crystal & system & functional & remark & vacuum-referenced highest occupied level of the unreacted slab [eV] & pre-reaction slab LUMO (vs. vacuum) [eV] & slab HOMO energy vs. vacuum after reaction (any gas-phase product removed) [eV] & lowest unoccupied energy level of the product slab with respect to vacuum, without any gaseous by-product [eV] \\
\hline
otherwise clean AlN(11-20) surface & reaction H2(g) + Cl* → H* + HCl(g) (exchange with a surface group; the molecule's H atom bonds to the surface group's Cl atom, and the rest of the molecule stays on the surface) at a surface Al atom, H on an adjacent N atom, 1.07 nm² surface cell & r2SCAN+rVV10 & its k-points omit Γ, so the gap may be too wide & -6.22 & -2.64 & -5.78 & -2.36 \\